Mo₄Ti₄C₃N (I4mm) by DFT-PBEsol (remark: without LO-TO splitting) => top zone-centre optical mode 695 1/cm